Calculated properties

YLiO2 (P63/mmc) by LDA -> hole eff. mass (directional harmonic avg.) 1.310 mₑ
Sc2LuAlO6 (R-3) by PBEsol (remark: doubtful) -> hole eff. mass (directional harmonic avg.) 1.295 mₑ
Rb6OPo2 (P-3m1) by PBEsol (remark: doubtful) -> hole eff. mass (directional harmonic avg.) 0.796 mₑ
Na2YLiI5Br (P1) by PBEsol (remark: doubtful) -> hole eff. mass (directional harmonic avg.) 0.862 mₑ
Sr2ScNbO6 (C2/m) by BEEF-vdW (remark: doubtful) -> hole eff. mass (directional harmonic avg.) 2.247 mₑ
SrCaAl4O8 (F-43m) by r2SCAN+D3(BJ)-ATM -> hole eff. mass (directional harmonic avg.) 2.434 mₑ
Mg2Zn4S2TeSe3 (C2) by PBEsol -> hole eff. mass (directional harmonic avg.) 0.342 mₑ, polycrystalline shear modulus in the Voigt-Reuss-Hill approximation 23.36 GPa, E_VRH 61.93 GPa, highest zone-center phonon frequency of the computed cell 337.4 cm⁻¹, ΔH_mix relative to MgZn2SSe2 (Imm2) and MgZn2STe2 (Imm2) -0.304 meV atom⁻¹, Poisson's ratio (Voigt–Reuss–Hill average) 0.326
Ba2AgP (R-3m) by r²SCAN -> hole eff. mass (directional harmonic avg.) 1.110 mₑ